{"compound": "matlockite-type BaFCl", "system": "neutral barium monovacancy (V_Ba), calculated in a cell of 24 atoms", "method": "r2SCAN", "cell spin magnetic moment [μB]": 2.001, "max. atomic spin moment m_s [μB]": 0.266}
{"compound": "LaPt2GeSi", "space_group": "No. 25", "system": "(010) surface, 15.1 Å thick film", "method": "r2SCAN", "E_vac − E_F [eV]": 4.05}
{"compound": "Na4TlCl4Br", "space_group": "R-3m", "method": "PET-OMAD-S (machine-learned potential)", "volume [Å3/atom]": 24.6}
{"compound": "In2S3", "space_group": "R-3c", "system": "(10-11) surface, 8.2 Å film", "method": "HSE06@PBE", "computed minimum direct band gap [eV]": 2.194, "lab value": "bulk In2S3 (β, I41/amd): smallest direct gap 2.03 eV (300 K, optical)"}
{"compound": "Zr2WMoAl12", "space_group": "No. 47", "method": "MACE-MPA-0 (machine-learned potential)", "arithmetic mean of the Voigt and Reuss shear moduli [GPa]": 85.76, "VRH Young's modulus [GPa]": 212.4, "highest zone-center phonon frequency of the computed cell [cm-1]": 386.4, "polycrystalline Poisson's ratio ν (Hill average)": 0.239, "longitudinal sound velocity v_l (polycrystalline) [km/s]": 6.966, "polycrystalline transverse sound velocity [km/s]": 4.081}
{"compound": "SiO2", "space_group": "P6322", "system": "neutral Li interstitial, 36-atom cell", "method": "PBEsol+D3(BJ)", "remark": "doubtful", "cell spin magnetic moment [μB]": 0.333, "max. atomic spin moment m_s [μB]": 0.079}
{"compound": "MoGeSi", "space_group": "I4mm", "system": "(100) surface, 6.6 Å film", "method": "PBEsol", "remark": "doubtful: it includes the strain energy of another functional's geometry", "surface energy σ [J m-2]": 2.54}
{"compound": "HfTiC2", "space_group": "No. 123", "system": "fluorine substituting for carbon (F_C) (next to 2 Hf and 4 Ti), 1 out of 16", "method": "SevenNet-0 (machine-learned potential)", "substitutional energy [eV]": -3.80}